Calculated properties

Compound; Space group; Case; Functional; Minimum Te–Te separation [angstrom]
triclinic Hg6Zn3TeS5Se3; P1, triclinic; middle one of the dopant pairs; HSE06; 4.437